When LaCu4Zn8 (space group I4/mmm) is calculated with r2SCAN meta-GGA, the net spin moment is 0.00 μB/atom.